Measurements on bulk AlN (hexagonal, P63mc) find a band gap of 5.9 eV (293 K). PBEsol gives the (10-10) surface of wurtzite AlN (space group P63mc) (8.1 Å film) a theoretical band gap of 2.56 eV.
PBEsol predicts that In2PSb(11-20) (space group R3m) (8.9 Å film) has a theoretical band gap of 0.99 eV.
LDA gives Nb2CO(11-20) (space group P-6m2) (6.0 Å film) a theoretical band gap of 0.00 eV.
PBE+D3(BJ) predicts that Hf3TaSSe7 (space group Cm) has a theoretical band gap of 0.00 eV.
PBEsol predicts that a (010) slab of hafnium molybdenum phosphide (HfMoP2) (space group Imm2) (8.6 Å film) has a theoretical band gap of 0.00 eV.
PBEsol predicts that InGaAl10N6P6 (space group P1) has a theoretical band gap of 0.00 eV.
HSE06 gives AlB3P4 (space group P-43m) (remark: doubtful: the pseudopotential, basis or grid may have caused an error) a theoretical band gap of 1.87 eV.
PBE gives a (100) slab of tantalum ruthenium nitride (TaRuN) (space group P4/nmm) (4.5 Å film) a theoretical band gap of 0.00 eV.